First-principles data

With DFT-HSE06, we obtain for the (0001) surface of Sc4Ir2Rh (R-3m) (7.3 Å film) a work function φ of 2.84 eV. Calculations on Lu on the Y site in Mg1 Sn9 Y2 (P4/mmm) (site fraction 1/4) with AM05 (remark: doubtful: it includes the strain energy of another functional's geometry) yield a ΔE_sub of 0.46 eV. Calculations on the In4 Sn1 Te5 (100) surface (I4/mmm) (slab thickness = 8.8 Å) with DFT-PBEsol yield an electronic DOS in a window of about ±0.2 eV centered on the Fermi energy of 0.457 states/eV per atom. Calculations on a neutral vacant F site (site 1 of 2) in Ba1 F6 In1 V1 (P3m1) (27 atoms/cell) with DFT-r2SCAN yield a M_tot per cell of 7 μB and a largest local magnetic moment (spin contribution) of 2.108 μB. With DFT (LDA), we obtain for Sr substituting for Ca (site 1 of 2) in Ca2RuAgO6 (R3) (1 in 14) a M_tot per cell of 6.999 μB and a largest local magnetic moment (spin contribution) of 0.876 μB. With HISS, we obtain for Ga2S3 (Cmc21) a computed energy gap of 3.20 eV. In experiments on Ga2S3 (Cc), the band gap is 3.2 eV. With DFT-r2SCAN, we obtain for Ag1 O2 Rb1 S1 Tl4 (P4/mmm) a ΔEf of -0.46 eV per atom. With DFT-r2SCAN, we obtain for Sn on the Sb site in Ag2 Ba1 Sb2 Sr1 (P-3m1) (site fraction 1/8) a computed E_gap (HOMO-LUMO) of 0.000 eV. Calculations on a neutral interstitial C atom in Cu1 In2 Pt9 (P4/mmm) (24-atom cell, μi = μi(pure element)) with DFT-r2SCAN yield a formation energy of 1.43 eV. Calculations on a neutral interstitial Cu atom in Cd6 S2 Se1 Te3 (Cm) (36-atom cell, μi = μi(pure element)) with MACE-MPA-0 (machine-learned potential) yield a formation energy of 1.07 eV. With DFT-PBEsol, we obtain for O on the N site (next to 3 Hf and 3 Zr) in C3 Hf3 N1 Zr1 (Cm) (site fraction 1/6) (remark: doubtful: it relaxed to a cell whose proportions differ from the given one's by over 8%) an electronic DOS in a window of about ±0.4 eV centered on the Fermi energy of 0.186 states/eV per atom. With r2SCAN+rVV10, we obtain for the Cu5 Ni1 (11-20) surface (P-3m1) (slab thickness = 7.5 Å) a net magnetization of 0.07 μ_B/atom.